[PBE] corundum V2O3 (space group R-3c, #167): maximum local spin moment = 0.921 μB; vs measured: ordered moment 1.2 μB (for V)
[optB88-vdW+U] MnCdC2O6 (space group R-3, #148): maximum local spin moment = 4.627 μB
[r2SCAN] Li5Ni2Mn5O12 (space group C2, #5): maximum local spin moment = 4.310 μB
[LDA+U] Cd4MnTe5 (space group Imm2, #44): maximum local spin moment = 4.518 μB
[PBE+U] InMnVO6 (space group P42nm): maximum local spin moment = 3.100 μB
[PBE+U] Pb2NiZn7O10 (space group P3m1): maximum local spin moment = 1.690 μB
[LDA] beta-TiBr3 (space group P63/mcm), +3.6% biaxial strain in the (0001) plane, other dimensions held: maximum local spin moment = 0.169 μB, elastic strain energy = 9.879 meV/atom, direction-averaged in-plane stress σ_ip (positive for tension) = 1.530 GPa
[LDA] MnS (space group Cmc21), +1.5% uniaxial strain along [100]: maximum local spin moment = 3.721 μB; vs measured: unstrained MnS (α, Fm-3m): ordered moment 5 μB (for Mn, low temperature, neutron diffraction)